Q: What does r2SCAN+rVV10 give for CsBaVSe4 (space group P21/m)?
A: The effective mass of electrons is 3.40 m₀.